Calculated properties

Formula & Space group & Functional & Result \\
\hline
MgGa$_2$Sn$_2$ & P4/mbm & r2SCAN meta-GGA & average net Bader charge per Mg atom 1.48 e; average net Bader charge per Ga atom -0.55 e; average net Bader charge per Sn atom -0.19 e \\
Li$_2$PdRhF$_8$ & Cmmm & r2SCAN meta-GGA & average net Bader charge per Li atom 0.93 e; average net Bader charge per Pd atom 1.60 e; average net Bader charge per Rh atom 1.73 e; average net Bader charge per F atom -0.65 e \\
TlUOBr$_4$ & C2/m & r²SCAN+rVV10 & average net Bader charge per Tl atom 0.71 e; average net Bader charge per U atom 2.53 e; average net Bader charge per O atom -1.09 e; average net Bader charge per Br atom -0.54 e \\
La$_2$Rh$_5$B$_4$ & Fmmm & r2SCAN meta-GGA & average net Bader charge per La atom 1.55 e; average net Bader charge per Rh atom -0.49 e; average net Bader charge per B atom -0.17 e \\
La2MgCo2 & P4/mbm & r2SCAN meta-GGA & average net Bader charge per La atom 1.10 e; average net Bader charge per Mg atom 0.50 e; average net Bader charge per Co atom -1.35 e \\
Mg$_3$IrGa & Pmmn & r2SCAN meta-GGA & average net Bader charge per Mg atom 1.52 e; average net Bader charge per Ir atom -3.17 e; average net Bader charge per Ga atom -1.38 e \\
NaZn$_2$BO$_4$ & I-42m & r2SCAN meta-GGA & average net Bader charge per Na atom 0.87 e; average net Bader charge per Zn atom 1.28 e; average net Bader charge per B atom 2.42 e; average net Bader charge per O atom -1.46 e \\
BaMn$_3$Fe$_3$O$_{11}$ & Cmcm & r²SCAN+U & average net Bader charge per Ba atom 1.61 e; average net Bader charge per Mn atom 1.95 e; average net Bader charge per Fe atom 1.90 e; average net Bader charge per O atom -1.20 e \\
AgGaTeSe & Cc & r²SCAN+rVV10 & average net Bader charge per Ag atom 0.24 e; average net Bader charge per Ga atom 0.90 e; average net Bader charge per Te atom -0.44 e; average net Bader charge per Se atom -0.71 e \\
Sc$_5$Si$_3$ & I4/mcm & r2SCAN meta-GGA & average net Bader charge per Sc atom 1.33 e; average net Bader charge per Si atom -2.22 e \\
K$_4$Pu$_3$SbTe$_8$ & R-3m & r²SCAN+rVV10 & average net Bader charge per K atom 0.79 e; average net Bader charge per Pu atom 1.61 e; average net Bader charge per Sb atom 0.76 e; average net Bader charge per Te atom -1.09 e \\
KReH2Cl8 & P-1 & r²SCAN+rVV10 & average net Bader charge per K atom 0.90 e; average net Bader charge per Re atom 2.00 e; average net Bader charge per H atom 0.37 e; average net Bader charge per Cl atom -0.45 e \\
MnSeS & R3m & r²SCAN+rVV10 & average net Bader charge per Mn atom 1.24 e; average net Bader charge per Se atom -0.51 e; average net Bader charge per S atom -0.73 e \\
Cu$_2$HfGa & Fm-3m & r2SCAN meta-GGA & average net Bader charge per Cu atom -0.67 e; average net Bader charge per Hf atom 1.51 e; average net Bader charge per Ga atom -0.17 e \\
CaTi$_2$O(PO$_4$)$_2$ & Pnma & r²SCAN+U & average net Bader charge per Ca atom 1.69 e; average net Bader charge per Ti atom 2.11 e; average net Bader charge per P atom 3.89 e; average net Bader charge per O atom -1.52 e \\
C$_{22}$H$_{26}$CuF$_6$N$_6$O$_2$Si & P-1 & r²SCAN+rVV10 & average net Bader charge per F atom -0.87 e \\